With PBEsol+D3(BJ), we obtain for MgZn4Se5 (Cm) a hole mass (harmonic mean over directions) of 0.272 m_e.

Calculations on Se-site Br (Br_Se) (site 1 of 5) in Hf3SSe5 (P3m1) (site fraction 1/20) with PBE+D3(BJ) (remark: doubtful) yield a net spin moment of the cell of 0.244 μB and a largest spin moment on one atom of 0.025 μB.